Calculated properties

- gaseous Ni(O)H, name: hydridooxonickel: ωB97M-V//ωB97X-D3(BJ) weight of Ni-centered 3d orbitals in the relaxed anion's excess-electron orbital 73 %, weight of Ni-centered 4s orbitals in the relaxed anion's excess-electron orbital 19 %, weight of O-centered 2p orbitals in the relaxed anion's excess-electron orbital 7 %, root-mean-square radius of the excess electron's orbital at the optimized anion geometry 1.0 Å
- gaseous NiF(dmap), name: (1-dimethylamino-2-propoxo)fluoronickel: ωB97M-V//ωB97X-D3(BJ) weight of Ni-centered 3d orbitals in the relaxed anion's excess-electron orbital 89 %, weight of O-centered 2p orbitals in the relaxed anion's excess-electron orbital 6 %, root-mean-square radius of the excess electron's orbital at the optimized anion geometry 1.0 Å